Computed values

crystal, space group, system, functional, remark, result
a-Al2O3 with a surface OH coverage of 7.2 per nm², -, "reaction Mo(CO)6 → Mo(CO)5* + CO at a full inhibitor layer of iodoethane (bound by EtI + H* → C2H5* + HI; 4.5 per nm²), at a gas pressure of 10 Pa, in a 1.11 nm² simulation cell", transition-state theory on rev-vdW-DF2//r2SCAN+rVV10, not checked against measurements; no saddle was found; one patch of a glass that a learned potential made; the products lie above the transition state; the slab has a lower form; with estimated vibrations, log10 of the probability of reaction per gas-surface collision at 250 °C -21.6
electron-impact ion-pair formation from gas-phase HfOI2 giving HfI2⁺ and O⁻, -, -, ωB97M-V//ωB97X-D3(BJ), not checked against measurements, 0 K thermochemical threshold energy 13.28 eV
Rh, Fm-3m, Rh vacancy at the intrinsic stacking fault on (111), r²SCAN, -, ΔV_rel at a site remote from the fault plane -5.0 Å³
cyclo[C(CH2CH3)(SiI2)CHCHCHCH]* → EtCp* + SiI2* on Ni/Si-terminated NiSi(111), -, -, RPBE//rev-vdW-DF2, not checked against measurements; the surface itself rearranges; a bond is so stretched that an adsorbate may be little more than its pieces, "reaction energy relative to isolated adsorbed species, without coadsorbate interactions -0.81 eV"
"CHNH* → HCN* + H* on C49 TiSi2(021) (Si-terminated, a < c < b setting)", -, -, harmonic transition-state theory on RPBE//rev-vdW-DF2, -, "base-10 logarithm of the forward reaction rate constant in s⁻¹ at 200 °C 3.4; base-10 logarithm of the forward reaction rate constant in s⁻¹ at 300 °C 5.1; base-10 logarithm of the forward reaction rate constant in s⁻¹ at 400 °C 6.2; log10(k_rev/s⁻¹) at 300 °C, per site at unit coverages 4.5"
Sb2 cluster adsorbed on monolayer MoS2, -, "lowest-energy structure found, unreacted with the surface", HSE06+D3(BJ)//r2SCAN+rVV10, the same calculation in r2SCAN+rVV10 missed its lab check, cluster binding energy per atom vs. separated adatoms on the surface (positive = bound) 1.26 eV; energy to remove one atom from the cluster as an isolated adatom 2.53 eV; cluster binding energy per atom with respect to atoms in vacuum (> 0 if bound) 1.75 eV
interstitial O in amorphous In-Ga-Zn oxide (In:Ga:Zn = 5:1:3), -, "at a site where it rests at charge 0 as a peroxide ion, with O bonded to Zn at 2.02 Å, Zn at 2.03 Å, In at 2.40 Å, and O bonded to In at 2.13 Å, In at 2.14 Å, Fermi level at the conduction band minimum, against ½O2", DD-PBE0, "a learned potential made the glass; not checked against measurements, and a related check on crystals missed; one site in one model; includes a lasting rearrangement of the glass", ΔEf (charge -2) -1.21 eV
InGaZnO4, P2/m, "Si on Ga's site next to Zn on Ga's site, Ga and Zn ordered in rows, charge +1, spin 1/2, about C1 symmetry, nucleus: O with 1 Zn at 1.97 Å and 3 In at 2.16 to 2.18 Å, 2.88 Å from the atom with the most spin", r2SCAN on HSE06 geometries, -, CQ(¹⁷O) -0.91 MHz; spin density integrated over the atom's Voronoi cell 0.061 electrons
H-covered In0.5Ga0.5P(001)-2×2, -, "band of the bend of PH bonded to Ga, In and P (the higher in wavenumber of 2 such; one mode per cell) at the reacting site before the step PH3(g) + H* → PH2* + H2(g) (at a surface P atom; with one H on each dimer), 1.3 nm² per periodic cell", r2SCAN+rVV10, not checked against measurements, infrared intensity per cell for polarization perpendicular to the surface 0.0 km/mol
Ti in place of one Si atom 3.5 Å below the Ni-terminated δ-Ni2Si(100) surface, -, axes b < a < c, r2SCAN+rVV10 on rescaled rev-vdW-DF2 geometries, the same calculation in rev-vdW-DF2 missed its lab check on pure metals; the clean slab may be magnetic, Ti_Si defect formation energy with chemical potentials from solid Ti and solid Si 0.74 eV
MgO, Fm-3m, "Nb on Mg's site, charge +3, no free-carrier scattering, 1e20 defects/cm³", r2SCAN + T-matrix and Boltzmann transport, this method missed its lab check on dopants that give free carriers, average phonon-defect scattering rate at 2 THz due to the mass difference only 1.0 ns⁻¹; average phonon-defect scattering rate at 3 THz due to the mass difference only 9.5 ns⁻¹; average phonon-defect scattering rate at 4 THz due to the mass difference only 100 ns⁻¹; average phonon-defect scattering rate at 6 THz due to the mass difference only 100 ns⁻¹; average phonon-defect scattering rate at 8 THz due to the mass difference only 31 ns⁻¹; average phonon-defect scattering rate at 12 THz due to the mass difference only 20 ns⁻¹
loss of PF3 from RhH(PF3)4 to give RhH(PF3)3 in the gas phase, -, -, PBE0-D3(BJ)//ωB97X-D3(BJ), not checked against measurements, bond dissociation energy (BDE) at 0 K 1.41 eV
Pt2Ta, Cmcm, "r²SCAN geometry, cell setting with c < b < a", r2SCAN + SOC + Boltzmann transport with a constant mean free path, the same calculation in r2SCAN missed its lab check, "ordinary RH (B ∥ a, B → 0, 295 K) 2.83 ×10⁻¹⁰ m³/C; ordinary RH at 295 K (H ∥ b, low-field limit, negative if electron-like) -0.482 ×10⁻¹⁰ m³/C; low-field ordinary Hall coefficient RH at 295 K for B ∥ c 1.18 ×10⁻¹⁰ m³/C; ordinary Hall coefficient R0 in the weak-field limit at 295 K, averaged over directions (negative for electron-like carriers) 1.18 ×10⁻¹⁰ m³/C"
C2H6 adsorbed on the Ir(111) surface, -, -, rev-vdW-DF2, -, longest C-H bond length in the adsorbate 1.12 Å; carbon–carbon bond length in the adsorbate 1.52 Å
gas-phase EI fragmentation CHF2CF2CH2F + e⁻ → [CHF2CFCH2F]⁺ + F + 2e⁻, -, "parent molecule: 1,1,2,2,3-pentafluoropropane", CCSD(T)//ωB97X-D3(BJ), -, 0 K thermochemical threshold energy 13.82 eV
bare NiAl (110) substrate, -, "surface Al atom (bonded to 6 Ni and 2 Al, and to N of the adsorbate; 0.4 Å above the adsorbate-free surface's top heavy atom; one of 2 alike) beside intact adsorbed Hf(NMe2)4, surface coverage 1.08 nm⁻²", r2SCAN on r2SCAN+rVV10 geometries, -, "Bader charge on Al in the ground state 1.81 e; Q_Bader of Al (final state, incl. core-hole charge) 0.49 e"
gaseous GaCl2(C2H4), -, name: dichloro(ethylene)gallium, ωB97M-V//ωB97X-D3(BJ), not checked against measurements, adiabatic ionization energy 7.08 eV
gaseous MoBr2(CO)4, -, name: dibromotetracarbonylmolybdenum, B2GP-PLYP-D3(BJ)//ωB97X-D3(BJ), "the singlet is spin-contaminated, so the true gap is probably about twice this", ΔE(triplet → singlet) excluding zero-point energy 0.21 eV
"hydroxylated m-ZrO2(-111), bridging OH coverage 4.5 nm⁻²", -, "reaction O-H* + HfCl4 → O-HfCl3* + HCl, in-plane cell area 1.33 nm²", r2SCAN+rVV10, this method missed its lab check on barriers; a higher saddle may lie on the way; an unconfirmed saddle; includes a rearrangement of the surface; the saddle covers only part of the step; the saddle may be that of another motion, Ea from the adsorbed state 1.10 eV
substitutional defect P_S in an unsupported 1T-ZrS2 sheet one monolayer thick, -, -, rev-vdW-DF2, a carrier spreads over the cell; not checked against measurements, formation energy when neutral (from black P and α-S) 2.84 eV
otherwise H-terminated 4H-SiC(0001) with bilayer steps, -, "reaction C2H4(g) → C2H4* (addition to dangling bonds; one C atom bonds to each site) at two neighbouring atoms of a step's edge (bare C and bare C), in-plane supercell area 2.62 nm²", r2SCAN+rVV10, not checked against measurements, "adsorption energy of the reactant before it reacts (negative values mean binding) -0.24 eV; reaction energy with the separated reactants as the zero of energy, to the product -3.06 eV"
adsorbate-free β-Si3N4(0001) surface, -, "band of the rock of CH3 bonded to N (mixed with the rock of CH3 bonded to C; the 3rd highest in wavenumber of 3 such; 3 modes per cell) at the reacting site after the step Hf(NEtMe)4 → Hf(NEtMe)3* + NEtMe*, 1.5 nm² per periodic cell", r2SCAN+rVV10, the product may have lower forms, contribution of the assigned motion to the band 34 %
tetragonal germanium oxide, -, "germanium vacancy defect (VGe), charge 0, spin 1, about Cs symmetry, nucleus: Ge with 6 O at 1.78 to 2.13 Å, 2.83 Å from the atom with the most spin", r2SCAN on HSE06 geometries, "a lower, rearranged state exists; the state is in doubt; the ground state is unsure; the sign means little, as η is near 1", ⁷³Ge NQCC (eQV_zz/h) 18.3 MHz
the aqueous cleavage of the Si-O bond of Si(CH2Cl)(OH)2-OSiH3 (a cluster model of a low-k film or a silane's monolayer) by HF with H3O⁺, -, "3 further explicit waters, etchant at 1 mol/L, its parts already together, a second alternative to the lowest path found, associative path", ωB97M-V/C-PCM//B3LYP-D4, this method missed its lab check; the vibrations don't confirm a saddle, "overall free-energy barrier ΔG‡ (25 °C, largest climb from the reactants or any earlier minimum) 72.1 kJ mol⁻¹"